First-principles data

1. Ca6AuAg [I4/mmm], (100) surface, 5.2 Å film: r2SCAN meta-GGA WF 2.7 eV
2. CdHg11S12 [#6]: Stillinger-Weber (force field) incompressibility 68 GPa
3. SrCo4Ge6 [#121], (001) surface, 4.3 Å thin film: r2SCAN meta-GGA WF 4.9 eV
4. La2SiO5 [P21/c], Lu substituting for La (8-fold site), 1 in 8: BLYP (remark: doubtful: it includes the strain energy of another functional's geometry) substitution energy 0.7 eV
5. Co4PtNi [#191]: r2SCAN meta-GGA lattice parameter along the a axis 4.045 Å, c 4.983 Å
6. Ba2Cu2O3 [#12], (100) surface, 12.9 Å thin film: SG4 electron affinity (EA) 1.6 eV
7. Sr3Al2As4 [#15], Cd_Al, 1 out of 8: r2SCAN meta-GGA lattice parameter along the a axis 13.62 Å, b lattice parameter 10.54 Å, c 6.825 Å, mean distance between the dopant and its 4 nearest neighbours 2.670 Å, relative change in volume per atom 0.836 %
8. V5Ni [Cmmm], (010) surface, 6.0 Å film: r2SCAN meta-GGA WF 4.8 eV
9. MnIr2Co [I-4m2]: mBEEF (remark: doubtful: it includes the strain energy of another functional's geometry) heat of formation -0.1 eV atom⁻¹
10. Cs2SnCl3Br [#107]: HSE06 hybrid DFT electron effective mass 0.28 m_0
11. KGa [Pnma], (001) surface, 12.7 Å film: r2SCAN meta-GGA E_surf 0.4 J m⁻²
12. MgP4 [#14]: WC heat of formation -0.3 eV atom⁻¹